DFT results

According to r²SCAN+rVV10, the reaction N-AlMe2* + N2H4 → N-AlMe(NHNH2)* + CH4 (co-reactant's ligand exchange; following N-H* + AlMe3 → N-AlMe2* + CH4; the grafted Al is bonded to one N and one NH2 of the surface) on AlN(10-10), outermost Al atoms each bonded to one NH2, outermost N atoms each bonded to one H (0.93 nm² slab cell) (remark: the saddle covers only part of the step) has a Bader charge of the reacting Al atom at the transition state of 2.47 e and a Bader charge of the reacting C atom at the transition state of -0.62 e.
According to rev-vdW-DF2, SiF2/NbSi2(10-12) (Si-terminated) has a shortest Si–Nb bond length between adsorbate and surface of 2.50 Å, a nearest-neighbor distance from adsorbate Si to surface Si of 2.68 Å and a fluorine–silicon bond length in the adsorbate of 1.61 Å.